We ran GGA-PBEsol on Cs2KCr3Te6 (C2/m, no. 12) (remark: doubtful) and found that its electron effective mass is 0.28 m_0.
We ran r²SCAN+D3(BJ) on ZnSe (R-3m) and found that its electron effective mass is 0.22 m_0. When ZnSe (F-43m) is measured, the electron mass is 0.16 m_e (298 K, density-of-states).
When SnGeSi5C (I-4, no. 82) is calculated with LAK, the electron effective mass is 0.28 m_0.
We ran HISS on In3Ga2As2Sb3 (R3m, no. 160) (remark: doubtful: the gap is so narrow that the bands may be inverted) and found that its electron effective mass is 0.03 m_0.